DFT results

With r²SCAN, we obtain for Ir3Ru in Pm-3m a D(E) averaged from about 0.4 eV below to about 0.4 eV above EF of 0.858 states/eV per atom.